Formula; Space group; Functional; Result
GeO2; Ama2; DFT (r2SCAN); "hole eff. mass (a direction) 9.9 mₑ; hole effective mass along [010] 13 mₑ; hole effective mass along the c axis 16 mₑ"
Fr2AuBr7; I4/mmm; r2SCAN+rVV10; "effective hole mass parallel to the ab plane 0.87 mₑ; hole effective mass along the c axis 1.1 mₑ"
CsCuRhF6; Imma; DFT (r2SCAN); "hole effective mass along the c axis 4.3 mₑ; hole eff. mass (a direction) 6.2 mₑ; hole effective mass along [010] 6.5 mₑ"
Cs3PrAc2O6; C2/m; DFT (r2SCAN); "m* of holes at 19° from the a-axis 1.4 mₑ; hole effective mass along [010] 1.8 mₑ; m* of holes at 19° from the normal to (001) 2.0 mₑ"
Na2SrCeCl8; P2/m; r2SCAN+rVV10; "hole effective mass at 7° from [101] 1.3 mₑ; hole effective mass at 6° from [10−1] 18 mₑ"
TlIO3; R3m; DFT (r2SCAN); "effective hole mass parallel to the ab plane 1.9 mₑ; hole effective mass along the c axis 1.5 mₑ"
C10H8ClN3O2; P-1; r2SCAN+rVV10; "hole effective mass at 8 degrees from the crystallographic c direction 3.0 mₑ; hole effective mass at 9° from [110] 5.6 mₑ"
Cs2NiAs2; Cmcm; r2SCAN+rVV10; "hole effective mass along the c axis 1.3 mₑ; hole eff. mass (a direction) 23 mₑ"
Ba2CoGe2O7; P-421m; r2SCAN+U; effective hole mass parallel to the ab plane 17 mₑ
C15H14BrNO; P-1; r2SCAN+rVV10; "hole effective mass at 2° from [101] 3.0 mₑ; hole effective mass at 13° from [11−1] 9.8 mₑ; hole effective mass at 6° from [1−10] 18 mₑ"
Cs3CuCd2F9; C2/m; DFT (r2SCAN); "hole effective mass along [010] 1.7 mₑ; hole effective mass at 19° from [10−1] 4.2 mₑ"
CaNiPd3O8; R-3m; r2SCAN+U; "effective hole mass parallel to the ab plane 3.8 mₑ; hole effective mass along the c axis 11 mₑ"
FeTi2O5; Cmcm; r2SCAN+U; "hole effective mass along the c axis 15 mₑ; hole effective mass along [010] 25 mₑ; hole eff. mass (a direction) 45 mₑ"
CsBiCo2Cl8; R-3; r2SCAN+U+rVV10; "effective hole mass parallel to the ab plane 14 mₑ; hole effective mass along the c axis 33 mₑ"
AcMgH5; Cmcm; DFT (r2SCAN); "hole effective mass along the c axis 0.57 mₑ; hole eff. mass (a direction) 0.83 mₑ; hole effective mass along [010] 4.5 mₑ"
Cs3Sr2CaCl9; P-3m1; r2SCAN+rVV10; "effective hole mass parallel to the ab plane 2.8 mₑ; hole effective mass along the c axis 2.8 mₑ"
SrCaMn(PO4)2; P-1; r2SCAN+U; hole effective mass at 8° from the b axis 33 mₑ
AgAl5Se8; P-42m; r2SCAN+rVV10; effective hole mass parallel to the ab plane 0.66 mₑ
Sm2SeCl4; C2/c; r2SCAN+rVV10; "hole effective mass along the c axis 0.78 mₑ; hole effective mass along [010] 11 mₑ; hole effective mass along a* 22 mₑ"
C13H7F6N5; C2/c; r2SCAN+rVV10; "m* of holes at 27° from the normal to (001) 9.3 mₑ; hole effective mass along [010] 21 mₑ; hole effective mass at 5° from [10−1] 24 mₑ"
CmZnPO; R-3m; DFT (r2SCAN); "effective hole mass parallel to the ab plane 0.41 mₑ; hole effective mass along the c axis 6.8 mₑ"
AlTaVO6; P42nm; r2SCAN+U; "effective hole mass parallel to the ab plane 6.6 mₑ; hole effective mass along the c axis 5.1 mₑ"
Cs4KF5; I4/m; DFT (r2SCAN); "effective hole mass parallel to the ab plane 12 mₑ; hole effective mass along the c axis 1.1 mₑ"
CaAuScS3; Cmcm; DFT (r2SCAN); "hole effective mass along [010] 0.39 mₑ; hole effective mass along the c axis 0.76 mₑ; hole eff. mass (a direction) 1.4 mₑ"